Simulation summary

| Compound | Symmetry | System | Theory | Remark | Result |
|---|---|---|---|---|---|
| TiPdAu | I4mm | (110) surface, 9.4 Å film | PBEsol | - | calculated band gap 0.00 eV |
| TiVGe | P4/nmm | (001) surface, 14.0 Å film | PBEsol | - | net moment 0.17 μB per atom |
| monoclinic As2Se3 | C2/m, #12 | B_As center (6-fold site), 1 in every 12 substituted | vdW-DF2 | doubtful: it includes the strain energy of another functional's geometry | substitution energy 0.29 eV |
| BaScAu | P4/nmm | - | r²SCAN+SOC | - | density of states within about 0.4 eV of the Fermi level 1.187 states/eV per atom |
| trigonal Ba3Sc2BiO9 | P-3m1, #164 | neutral C_i center, periodic cell with 30 atoms | optB88-vdW | - | density of states within about 0.4 eV of the Fermi level 0.000 states/eV per atom |
| ZrZn3 | P63/mmc | Sc substituting for Zr, 1 in 6 | LDA | doubtful: it includes the strain energy of another functional's geometry | substitution energy -0.10 eV |
| tetragonal CoNiAgAl3 | I4/mmm, #139 | - | PBEsol+SOC | doubtful: it includes the strain energy of another functional's geometry | energy of mixing from Co2AgAl3 and Ni2AgAl3 in the P4/mmm structure 14.17 meV/atom |
| monoclinic TaW2Mo4(010) surface | Cm, #8 | 4.7 Å thick | PBEsol | - | work function 4.05 eV |
| hexagonal Ca3InN3(0001) surface | P63/m, #176 | 10.0 Å thick | rMS-RPBEl | - | electron affinity 2.74 eV |
| tetragonal MgMoPd6 | P4/mmm, #123 | neutral V_Pd center (next to 2 Mg, 2 Mo and 8 Pd), supercell size: 32 atoms, reference: pure elements | PET-OMat-S (machine-learned potential) | - | defect formation energy 1.87 eV |
| orthorhombic Ta2O5 | Cmmm, #65 | Mo_Ta center, 25% Mo doping | PBEsol | doubtful: the moment doesn't fit the electron count, so bands are partly filled on this k-mesh | net spin moment of the cell 0.795 μB; largest spin moment on one atom 0.395 μB |
| NbSe2Cl2 | P-1 | Mo substituting for Nb, 1 in 6 | r²SCAN+D3(BJ) | - | lattice constant a 6.399 Å; lattice constant b 6.520 Å; lattice constant c 7.284 Å; change in volume per atom 0.582 % |
| TaVSi | Pnma | (001) surface, 3.9 Å film | r²SCAN | - | density of states within about 0.2 eV of the Fermi level 0.646 states/eV per atom |
| MoRu6 | - | thin (001)-oriented layer, t_film ≈ 12 Å, surface ∥ parent {210}_cubic, outermost Ru → Ni | HISS | - | work function 4.43 eV |
| trigonal Cd3Zn5S6Te2 | P3m1, #156 | - | Hartree-Fock | - | calculated widest gap near the Fermi level 6.990 eV; calculated gap between filled and empty levels 6.990 eV |
| monoclinic Ta5Mo3 | C2/m, #12 | Zr_Ta center (site 3 of 3), 1 in every 15 substituted | r²SCAN+SOC | - | density of states within about 0.4 eV of the Fermi level 0.819 states/eV per atom |
| tetragonal LaPd6Bi | P4/mmm, #123 | Au_Pd center (next to 4 La and 8 Pd), 1 in every 24 substituted | MACE-MPA-0 (machine-learned potential) | - | substitution energy 0.23 eV |
| monoclinic InGa3Sb4 | Pm, #6 | neutral V_Sb center (site 2 of 4), periodic cell with 32 atoms | LDA | - | calculated gap between filled and empty levels 0.000 eV |
| TiGe2 | - | (0001) film, about 11 Å thick | HSE06 | - | calculated band gap 0.00 eV |
| Nb3WAl2C2 | P3m1 | Si substituting for C (next to 6 Nb), 1 in 8 | r²SCAN | - | lattice constant a 3.130 Å; lattice constant c 13.77 Å; mean distance from the doped site to its 6 nearest neighbours 2.346 Å; change in volume per atom 2.903 % |
| triclinic SrAu11Cu | P-1, #2 | neutral V_Au center (next to 10 Au), periodic cell with 26 atoms | HSE06 | - | density of states within about 0.4 eV of the Fermi level 0.218 states/eV per atom |
| cubic Hf4Ta4Mn3Ru5 | P-43m, #215 | - | r²SCAN | - | density of states within about 0.4 eV of the Fermi level 0.330 states/eV per atom; energy of mixing from HfTaMn2 and HfTaRu2 in the Fm-3m structure -60.74 meV/atom |
| IrO2 | P42/mnm | Y substituting for Ir, 1 in 8 | OFR2 | doubtful: it includes the strain energy of another functional's geometry | substitution energy -5.52 eV |
| trigonal Hf3Zr3MnSn2 | P31m, #157 | neutral Sn_i center, supercell size: 27 atoms, reference: pure elements | AM05 | doubtful: it includes the strain energy of another functional's geometry | defect formation energy 2.54 eV |
| monoclinic RuRh2Co2Al5 | P2/m, #10 | - | PET-OMat-S (machine-learned potential) | - | bulk modulus 185 GPa |
| tetragonal Rb2WClI5 | I4mm, #107 | - | PBEsol | - | density of states within about 0.4 eV of the Fermi level 0.765 states/eV per atom; highest zone-centre vibration of the computed cell 300.4 cm⁻¹ |
| AuCu5Sn3Bi3 | P3m1 | neutral Cu vacancy (site 4 of 5), 36-atom cell, from the pure elements | MACE-MPA-0 (machine-learned potential) | - | defect formation energy 0.32 eV |
| monoclinic Sc4GeO8(110) surface | C2/m, #12 | 8.9 Å thick | SevenNet-0 (machine-learned potential) | - | surface energy 1.26 J/m² |
| orthorhombic MnFe2Ga(010) surface | Immm, #71 | 4.0 Å thick | PBEsol+SOC | - | net moment 2.04 μB per atom |
| monoclinic InGaS2 | Cm, #8 | 2D form, thickness of 2 layers | HSE06+D3 | - | calculated band gap 2.66 eV |
| orthorhombic La3Zn2Ga(100) surface | Cmmm, #65 | 10.5 Å thick | r²SCAN | - | density of states within about 0.2 eV of the Fermi level 0.794 states/eV per atom |
| orthorhombic HfNiSi3 | Cmmm, #65 | - | r²SCAN | - | lattice constant a 3.881 Å; lattice constant b 20.12 Å; lattice constant c 3.763 Å; density 7.266 g/cm³; mean distance to the nearest neighbour 2.314 Å; shortest distance between two atoms 2.147 Å |